Calculated properties

| Crystal | Space group | Functional | Remark | Result | expt. |
|---|---|---|---|---|---|
| CsLaP4O12 | P21 | vdW-DF-cx | - | a-axis lattice constant 7.241 angstrom; b lattice parameter 9.318 angstrom; length of lattice vector c 8.855 angstrom; beta 99.34 ° | - |
| β-gallium(II) sulfide | - | AM05 | it relaxed far from the starting structure | theoretical Eg (direct) 2.69 eV | smallest direct gap 3.1 eV (hexagonal layered) |